First-principles data

r2SCAN on HSE06 geometries gives a substitutional Ca impurity at the Sn site in cassiterite (O2Sn) (charge +1, spin 3/2, about Cs symmetry, nucleus: Sn with 6 O at 1.98 to 2.13 Å, 2.13 Å from the atom with the most spin) (remark: the ground state is unsure; the isotropic part lacks core polarization) a ¹¹⁹Sn isotropic hyperfine parameter of 47.2 MHz and an A_dip(¹¹⁹Sn) (A∥ = A_iso + 2A_dip) of 1.35 MHz.